Formula & Space group & System & Theory & Ionization potential [eV] \\
\hline
monoclinic AlGaIn2P4(010) & Cm & 8.0-Å-thick slab & GGA-PBEsol & 5.5 \\